compound & space group & functional & distance to the next valence band [eV] \\
\hline
SnGe2O4 & P42/mbc & DFT (r2SCAN) & 0.00 \\
ZnSn(SO4)2 & R-3 & DFT (r2SCAN) & 0.07 \\
calcium tin selenide CaSn2Se3 & Immm & r²SCAN+rVV10 & 1.16 \\
Cs2PdBr2F4 & I4/mmm & r²SCAN+rVV10 & 0.00 \\
C10H17Br2N3 & P2_1 & r²SCAN+rVV10 & 0.03 \\
potassium copper titanium bromide KCuTiBr6 & C2 & r²SCAN+rVV10 & 0.03 \\
strontium platinum gallium oxide Sr3PtGa10O20 & C2/m & DFT (r2SCAN) & 0.19 \\
mercury zinc selenide HgZn2Se3 & Cc & r²SCAN+rVV10 & 0.00 \\
rubidium lanthanum promethium selenide Rb2LaPmSe4 & P2/m & r²SCAN+rVV10 & 0.00 \\
AgTe3I & Pmna & r²SCAN+rVV10 & 0.00 \\
RbLi2AsS4 & I-42m & DFT (r2SCAN) & 0.00 \\
sodium holmium scandium selenide Na4HoSc3Se8 & R-3m & DFT (r2SCAN) & 0.00 \\
caesium silver antimony chloride double perovskite & - & r²SCAN+rVV10 & 1.18 \\
GaGeO3 & P-31m & DFT (r2SCAN) & 0.87 \\
francium sodium dysprosium bromide Fr2NaDyBr6 & Fm-3m & r²SCAN+rVV10 & 0.00 \\
LaTiO2N (LTON) & I2_12_12_1 & DFT (r2SCAN) & 0.38 \\
K2TeS4 & C2/m & r²SCAN+rVV10 & 0.35 \\
calcium lanthanum gallium oxide CaLaGaO4 & Pnma & DFT (r2SCAN) & 0.00 \\
Ta2Se9 & C2/c & r²SCAN+rVV10 & 0.02 \\
barium copper hydride Ba7Cu3H17 & P31c & DFT (r2SCAN) & 0.00 \\
francium sodium terbium iodide Fr2NaTbI6 & Fm-3m & r²SCAN+rVV10 & 0.00 \\
AgTaO2(SeO3) & Pbcm & DFT (r2SCAN) & 0.00 \\
Cs2SeI2Br4 & I4/mmm & r²SCAN+rVV10 & 0.65 \\
potassium tantalum sulfide KTaS4 & C2/c & r²SCAN+rVV10 & 0.21 \\